Computed values

(110)-oriented molybdenum with 1.2 × 10¹⁴ sulfur atoms/cm² added to its bare surface, recoil ejection of MoS from the surface, collective kick of the MoS unit (shared ligands in) along the surface normal, outward, 10 Mo–Mo and 3 S–Mo bonds to the surface, Mo at −1.66 Å relative to the highest atom, 0.84 nm² cell, 0 K, one 10.77 eV trajectory, departing species = kicked atoms with ligands that went along, minus any shed / r²SCAN molecular dynamics / fragment magnetic moment from atomic-sphere integration, t = 14.31 fs: 0.00 Bohr magnetons / fragment magnetic moment from atomic-sphere integration, t = 28.76 fs: 1.61 Bohr magnetons / fragment magnetic moment from atomic-sphere integration, t = 47.12 fs: 2.47 Bohr magnetons / fragment magnetic moment from atomic-sphere integration, t = 69.28 fs: 2.82 Bohr magnetons / fragment magnetic moment from atomic-sphere integration, t = 101.69 fs: 3.98 Bohr magnetons / fragment magnetic moment from atomic-sphere integration, t = 169.54 fs: 4.51 Bohr magnetons
C (space group Fd-3m), Re on C's site, net spin 1 μB at charge 0 and 0 μB at charge -1 / HISS (remark: such values missed their lab check) / photoluminescence linewidth at 0 K for recombination of a conduction-band electron with the defect in charge state 0: 0.12 eV / full width at half maximum of the emission band at 0 K for hole capture at charge -1: 0.12 eV